DFT results

BeZn4S3Te2 (space group R3m, no. 160), Ag incorporated on the Zn sublattice (Ag_Zn) (site 3 of 4), x_Ag = 6.25% | r²SCANh (remark: doubtful: a missing or small moment may come from starting with too little spin, or none) | net spin magnetic moment per cell: 0.000 Bohr magnetons | maximum local spin moment: 0.000 Bohr magnetons
Sn2Sb2Se5 (space group P-3m1, no. 164), neutral Se antisite on the Sb site (Se_Sb), 36-atom host supercell, chemical potentials taken from the elemental phases | MACE-MPA-0 (machine-learned potential) (remark: doubtful: it includes the strain energy of another functional's geometry) | energy of formation: 1.17 eV